First-principles data

Calculations on H₂ adsorption on Si(100)-2×1 with a single Cl on each atom of every dimer (coverage 0.85 × 10¹⁴ cm⁻², molecular state) with r²SCAN+rVV10 yield an E_def,surf of 0.00 eV, an adsorbate strain energy (distortion/interaction analysis) of 0.00 eV, an interaction energy of the deformed adsorbate and surface of -0.04 eV, a nonlocal vdW term of the adsorption energy of -0.03 eV, an adsorption ΔZPE of 0.03 eV and a highest harmonic vibrational frequency of the adsorbate of 4411 cm^-1.

With r²SCAN+rVV10, we obtain for AlHMe2 adsorbed on α-cristobalite SiO2(101) with 4.9 single silanols per nm² (coverage 0.61 per nm², intact) an E_def,surf of 0.38 eV, an adsorbate strain energy (distortion/interaction analysis) of 0.30 eV, an interaction energy of the deformed adsorbate and surface of -2.02 eV and a nonlocal vdW term of the adsorption energy of -0.20 eV.

Calculations on trisilylamine adsorbed on amorphous Al2O3 with 7.2 OH per nm² (coverage 0.90 × 10¹⁴ cm⁻², molecular state) with r²SCAN+rVV10 (remark: one small patch, and a learned potential made the glass; the surface is metastable, as it has a lower form) yield an E_def,surf of 0.15 eV, an adsorbate strain energy (distortion/interaction analysis) of 0.19 eV, an interaction energy of the deformed adsorbate and surface of -1.15 eV and a nonlocal vdW term of the adsorption energy of -0.47 eV.